First-principles data

amorphous InGaZnO4 with 6.9 OH per nm², band of the bend of OH bonded to two Zn (mixed with the Ga-O stretch of OH bonded to Ga; the 3rd highest in wavenumber of 3 such; one mode per cell), 1.2 nm² cell by r2SCAN+rVV10 (remark: one small patch, and a learned potential made the glass) -> portion of the band attributable to the stated motion 52 %
the aqueous cleavage of the Si-O bond of Si(OSiH3)2(CH3)-OSiH3 (a cluster model of a low-k organosilicate) by water (helped by H3PO4), 3 further explicit waters, etchant at 1 mol/L, associative path by ωB97M-V/SMD//B3LYP-D4 (remark: this method missed its lab check) -> gas-phase electronic energy component of the Gibbs free energy of activation at 25 °C 49.2 kJ/mol, continuum solvation contribution to the Gibbs energy of activation at 25 °C -12.7 kJ/mol, ΔZPE‡ at 25 °C 7.1 kJ/mol, thermal enthalpy part of the Gibbs energy barrier at 25 °C -2.4 kJ/mol, activation entropy term −TΔS‡ at 25 °C 64.6 kJ/mol
hydroxylated α-Al2O3(0001), with 15.3 bridging OH per nm², etch step *Al + *OH + HF(g) + NH3(g) → *Al-F + H2O(g) + NH3(g) (HF turning OH into H2O, with NH3 as the proton's relay), 1.37 nm² cell by ωB97M-V//r2SCAN+rVV10 (remark: not checked against measurements) -> total co-adsorption energy of the two molecules in the initial state, negative for binding -1.16 eV, E_rxn at the best site found, isolated reactants to isolated products -0.69 eV
gaseous InCl2(NC4H8), name: dichloro(pyrrolidino)indium by binary-encounter-Bethe (BEB) theory on Hartree-Fock orbitals with an ωB97M-V threshold (remark: not checked against measurements) -> total electron-impact ionization cross section at 10 eV 0.251 Å², total electron-impact ionization cross section at 12 eV 0.579 Å², total electron-impact ionization cross section at 15 eV 2.60 Å², total electron-impact ionization cross section at 20 eV 7.25 Å², total electron-impact ionization cross section at 30 eV 13.9 Å², total electron-impact ionization cross section at 50 eV 19.8 Å²
gaseous RuO2I2, name: diiododioxoruthenium by B2GP-PLYP-D3(BJ)//ωB97X-D3(BJ) (remark: not checked against measurements; the double hybrid and the other functionals disagree; spin-contaminated) -> IP_vert 10.21 eV
gas-phase bond fission of SiHFBr2 yielding SiFBr2 + H by ωB97M-V//ωB97X-D3(BJ) (remark: not checked against measurements) -> bond dissociation energy at 0 K 3.91 eV
amorphous In-Ga-Zn-O (In:Ga:Zn = 1:3:2), O atom (bonded to 2 Ga and 1 Zn; 3.23 Å from the defect) at interstitial H (charge -1; as H on metal; nearest metals Zn at 1.6 Å, Ga at 1.8 Å, Zn at 2.8 Å, Zn at 2.9 Å and Ga at 2.9 Å) by LAK on r2SCAN geometries (remark: such values missed their lab check; a learned potential made the glass; usually not the lowest form at this charge) -> oxygen-17 quadrupolar coupling C_Q 4.60 MHz
Ta_Ni substitution at the Σ3 (112)[1-10] STGB in CsCl-type NiAl, boundary loaded with 1.24 solute atoms per nm² by PBEsol (remark: not checked against measurements) -> lowest segregation energy relative to the same kind of site in bulk NiAl (negative if bound) -0.89 eV
Ir(111) slab, initially bare, with Br surface coverage of 1.3 atoms per square nanometre, reaction Br(g) → Br(surface), surface unit cell of 0.76 nm² by rev-vdW-DF2//r2SCAN+rVV10 (remark: r2SCAN+rVV10 missed its lab check) -> mean energy change of the reaction on going from zero to this coverage -3.05 eV
isolated slab with 6 metal-atom layers built from bulk antipolar Pbca HfO2 in the (100) orientation, indexed using lattice constants 10.0 × 5.2 × 5.0 Å, double-sided O adsorption as peroxo species, +2 O per face per lateral cell of 26 Å² by one-shot HSE06 on r2SCAN+rVV10 orbitals and geometries (remark: this method missed its lab check; the k-mesh can miss a band edge) -> ionization energy from the bulk VBM at the surface with the higher vacuum level 10.47 eV, IP (bulk VBM, lower-vacuum-level side) 9.15 eV
otherwise Cl-covered Si(001)-2×1, reaction SiH3Cl(g) → SiH3* + Cl* (dissociative adsorption) at the two atoms of one dimer (bare Si and bare Si), 2.36 nm² cell by transition-state theory on HSE06-D3(BJ)//r2SCAN+rVV10 with a ωB97M-V cluster correction (remark: r2SCAN+rVV10 missed its lab check on barriers) -> log10 of the rate constant (s⁻¹) for reaction from the adsorbed state at 1000 °C 10.9
the gas-phase dissociative ionization e⁻ + Se(OH) → Se + OH⁺ + 2 e⁻ by CCSD(T)//ωB97X-D3(BJ) (remark: not checked against measurements) -> 0 K thermochemical limit for the reaction 15.69 eV
interstitial O in non-crystalline In-Zn oxide of metal ratio In:Zn = 1:1, peroxide configuration when the defect charge is 0, one O coordinated by Zn (2.12 Å) and In (2.19 Å), the other by three In (2.25, 2.34, 2.55 Å) by r2SCAN (remark: a learned potential made the glass; not checked against measurements, and a related check on crystals missed; the RPA puts such levels lower in energy; one site in one model; includes a lasting rearrangement of the glass) -> E_c − ε(0/2-) 0.20 eV
amorphous In-Ga-Zn-O (In:Ga:Zn = 4:1:1), O atom (bonded to 3 In and 1 Zn; 3.70 Å from the defect) at an O vacancy holding one H (charge -1; as H on metal; the missing O was bonded to 3 In and 1 Zn; nearest metals Zn at 1.6 Å, In at 2.1 Å, In at 2.2 Å, In at 3.6 Å and In at 3.7 Å) by r2SCAN (remark: such values missed their lab check; a learned potential made the glass; it may ionize in a larger cell; metals trap two of the electrons, and in HSE06 such forms are almost never as stable as charge +1; includes a lasting rearrangement of the glass) -> oxygen-17 quadrupolar coupling C_Q -3.12 MHz, electric-field-gradient (EFG) asymmetry η 0.89
the gas-phase dissociation RhH(CO)3 → Rh(CO)3 + H by r2SCAN-D4//ωB97X-D3(BJ) (remark: not checked against measurements) -> bond dissociation energy at 0 K 2.96 eV
anti-aligned HfSe2-on-ZrSe2 bilayer under in-plane interlayer translation from the AbC AcB to the AbC BaC registry, stacking order: bottom → top, anions: uppercase, in-plane lattices: strained to match by LDA (remark: not checked against measurements; rough, as the gap is nearly or fully closed; the LDA lacks long-range dispersion) -> interlayer binding energy (in AbC AcB stacking) 12.22 meV/Å²
an O vacancy in amorphous In-Ga-Zn oxide (In:Ga:Zn = 2:1:2), mean over O sites bonded to 1 In + 1 Ga + 1 Zn by r2SCAN (remark: a learned potential made the glass; not checked against measurements) -> site energy relative to the O-site mean in charge state +2 0.08 eV
S at the Σ5 (001) twist grain boundary in bcc Mo, one solute atom per 0.99 nm² by PBEsol (remark: only its sign in r2SCAN was checked against measurements) -> Rice-Wang embrittlement energy per solute atom, signed negative for embrittlers and positive for cohesion enhancers, solute not redistributed after cleavage -2.19 eV
gaseous ZrMe2, name: dimethylzirconium by B2GP-PLYP-D3(BJ)//ωB97X-D3(BJ) (remark: the singlet is spin-contaminated, so the true gap may differ much; a ground state's spin is unsure) -> S–T gap E_singlet − E_triplet (without ZPVE) 0.03 eV
beta-Ga2O3 (C2/m, no. 12), V_{Ga}-H_{i} complex, charge -1, spin 1/2, on the Ga site with 4 O at a mean 1.84 Å, about Cs symmetry, nucleus: Ga with 4 O at 1.82 to 1.86 Å, 4.27 Å from the atom with the most spin by DD-PBE0 on HSE06 geometries -> C_Q(⁶⁹Ga) 15.8 MHz, spin-up minus spin-down electron count in the atom's Voronoi cell 0.000 electrons
amorphous In-Ga-Zn-O (In:Ga:Zn = 1:1:2), O atom (bonded to 1 In, 1 Ga and 1 Zn; 2.63 Å from the defect) at interstitial H (charge -1; as a hydroxyl; nearest metals Ga at 2.4 Å, In at 2.6 Å, Zn at 2.9 Å, Ga at 3.1 Å and Ga at 3.3 Å) by HSE06 on r2SCAN geometries (remark: such values missed their lab check; a learned potential made the glass; metals trap two of the electrons, and in HSE06 such forms are almost never as stable as charge +1; includes a lasting rearrangement of the glass) -> oxygen-17 quadrupolar coupling C_Q 6.16 MHz
gas-phase dissociative ionization e⁻ + HfMe → Hf⁺ + CH3 + 2 e⁻ by r2SCAN-D4//ωB97X-D3(BJ) (remark: not checked against measurements; an atom's spin-orbit lowering may be too small) -> 0 K thermochemical limit for the reaction 9.44 eV
amorphous In-Ga-Zn oxide (In:Ga:Zn = 5:1:3), Zn atom (neighbours O at 1.88, 1.97, 1.98 and 2.17 Å; nearest metal In at 2.90 Å; 3.97 Å from the defect) at interstitial H (charge +1; as a hydroxyl; nearest metals In at 2.5 Å, In at 2.5 Å, In at 3.0 Å, In at 3.0 Å and In at 3.0 Å) by r2SCAN (remark: such values missed their lab check; a learned potential made the glass) -> electric quadrupole interaction constant C_Q(⁶⁷Zn) 46.2 MHz, electric-field-gradient (EFG) asymmetry η 0.45
α-AlF3 (11-20), reaction Al* + F* + H(Me2amd)(g) → Al(Me2amd)* + HF(g) (Me2amd = N,N'-dimethylacetamidinate) at a top Al atom (originally bonded to 5 F), surface unit cell of 1.39 nm² by RPBE//r2SCAN+rVV10 (remark: not checked against measurements) -> ΔE_rxn for the ligand-uptake step 0.09 eV
P at the coincidence interface of Cu(111) with N-terminated WC-type TaN(0001), one solute atom per 0.66 nm², matched at 4:3 surface cells, rotated by 30°, TaN strained by -0.6% and -0.6% by RPBE (remark: the same calculation in r2SCAN missed its lab check; an idealized interface, with no sites tried inside the TaN; the fracture surfaces are metastable) -> Rice-Wang strengthening energy per solute atom (positive = strengthening, negative = embrittling), solute remaining on the Cu surface -0.38 eV
the gas-phase reaction GaCl2(hmds) → GaCl2 + hmds, hmds: bis(trimethylsilyl)amido by a collision-limit estimate on ωB97M-V//PBE0-D3(BJ) (remark: not checked against measurements) -> log10(k∞,max/s⁻¹) at 200 °C -21.5, log10(k∞,max/s⁻¹) at 300 °C -14.2, log10(k∞,max/s⁻¹) at 400 °C -9.0
CF3C(O)CC(O)CF2O adsorbed on Cu(111) by r2SCAN+rVV10//rev-vdW-DF2 (remark: the same calculation in rev-vdW-DF2 missed its lab check) -> ΔE_form (ref. H2O(g), CH4(g), HF(g), H2(g)) 10.44 eV
organosilicate glass (SiCOH) with CH3/Si = 2/3 (Si27C18O45H54 model), reaction Si-O + HCl → Si-Cl + H-O of one molecule with one Si-O bond, one bond chosen as representative, 1.62 Å long, coordination 4 O at the attacked Si and 2 Si at the leaving O, angle at that O 139° by r2SCAN+rVV10 (remark: not checked against measurements; the glass is a bond-switching model) -> energy of the molecular precursor state relative to the gas-phase molecule plus the empty glass -0.40 eV
gas-phase reaction LaCp2(NCO) → LaCp2 + NCO by ωB97M(2)//PBE0-D3(BJ) (remark: not checked against measurements) -> BDE_298 513.9 kJ/mol
amorphous In-Ga-Zn-O (In:Ga:Zn = 1:4:1), 12 Zn atoms, pristine, quenched model 1 by r2SCAN with semicore states (remark: such values missed their lab check; a learned potential made the glass) -> all-site mean magnitude of C_Q (eQV_zz/h) for ⁶⁷Zn 23.8 MHz, mean abs(C_Q) of ⁶⁷Zn (9 sites, Zn–O CN = 4) 26.5 MHz, mean abs(C_Q) of ⁶⁷Zn (3 sites, Zn–O CN = 5) 15.6 MHz
bare ruthenium(0001), bis(ethylcyclopentadienyl)ruthenium adsorbed on a full inhibitor layer of aniline (bound by aniline → C6H6N* + ½ H2; 1.9 per nm²), 1.57 nm² surface unit cell by optB88-vdW//r2SCAN+rVV10 (remark: not checked against measurements) -> energy of molecular adsorption, with negative values meaning bound -1.16 eV
TaI3 adsorbed on the (10-12) facet of TaSi2 with Si as the terminating layer by detailed balance with unit sticking on optB88-vdW//rev-vdW-DF2 (remark: the same calculation in rev-vdW-DF2 missed its lab check on binding energies; the surface itself rearranges) -> base-10 logarithm of the desorption rate constant in s⁻¹ at 200 °C -33.1, base-10 logarithm of the desorption rate constant in s⁻¹ at 300 °C -24.0, base-10 logarithm of the desorption rate constant in s⁻¹ at 400 °C -17.7